formula & symmetry & system & theory & remark & result \\
\hline
CuAl2 & I4/mcm & Si_Cu-O_i pair, θ phase structure, 96-site supercell, 5.62 Å apart, sharing no host neighbours, O beside 4 Al & r²SCAN & not checked against measurements; the lone Si has another site of nearly the same energy & Eb (positive if bound) -0.029 eV \\
isolated Pb atom on substrate-free 1T-HfSe2 single layer with a cross-layer Se vacancy pair on nearest-neighbour top and bottom sites & - & - & HSE06+rVV10 on r2SCAN+rVV10 geometries & the same calculation in r2SCAN+rVV10 missed its lab check; the empty opening is metastable & binding strength at the deepest site, measured from the isolated atom (positive if bound) 2.96 eV; ΔE at the most stable site, relative to an adatom on the defect-free sheet -1.05 eV \\
Mo & Im-3m & pair of substitutional Al and Cl atoms on the Mo sublattice, 108-site supercell & PBEsol on rescaled r2SCAN geometries & the same calculation in r2SCAN missed its lab check on indium's pairs in Cu and Ag; may not be converged with the k-mesh & E_bind for the most energetically favourable geometry found (positive if bound) 0.036 eV \\
single V atom on freestanding 1H-MoSe2 monolayer with two adjacent Se column vacancies (four Se atoms missing) & - & - & RPBE on r2SCAN+rVV10 geometries & the same calculation in r2SCAN+rVV10 missed its lab check & binding strength at the deepest site, measured from the isolated atom (positive if bound) 4.24 eV; relative energy of the permeation transition state (reference: isolated atom) -3.57 eV; ΔE at the most stable site, relative to an adatom on the defect-free sheet -2.68 eV; relative energy of the pass-through transition state (zero: adatom on pristine sheet) -2.01 eV \\
V single atom on pristine 1T-phase PtSe2 monolayer, free-standing & - & - & HSE06+rVV10 on r2SCAN+rVV10 geometries & the same calculation in r2SCAN+rVV10 missed its lab check; at its deepest site the atom has taken the place of one Pt, which it pushed off & binding strength at the deepest site, measured from the isolated atom (positive if bound) 3.79 eV \\
Ir & Fm-3m & H-N interstitial pair, 108-site supercell, 2.20 Å apart, sharing no host neighbours, H beside 3 Ir, N beside 4 Ir & r²SCAN & not checked against measurements & Eb (positive if bound) 0.074 eV \\
one Cd atom on free-standing monolayer h-BN with a 21.8° tilt boundary of pentagons and heptagons, with N-N bonds & - & - & r2SCAN+rVV10 & this method missed its lab check & binding strength at the deepest site, measured from the isolated atom (positive if bound) 0.23 eV; relative energy of the permeation transition state (reference: isolated atom) 4.83 eV; most favourable site energy per Cd atom relative to bulk Cd 1.10 eV; energy change on moving one Cd atom from the bulk to the transition state for crossing the sheet 6.16 eV; ΔE at the most stable site, relative to an adatom on the defect-free sheet -0.06 eV; relative energy of the pass-through transition state (zero: adatom on pristine sheet) 5.00 eV \\
Ru & P63/mmc & B-C pair (interstitial B and interstitial C), 96-site supercell, 4.28 Å apart, sharing no host neighbours, B beside 6 Ru, C beside 6 Ru & r²SCAN & not checked against measurements; may not be converged with the cell's size & Eb (positive if bound) 0.042 eV \\